1. Zr2VB2 in P4/mbm, No. 127: r2SCAN meta-GGA K_0 171 GPa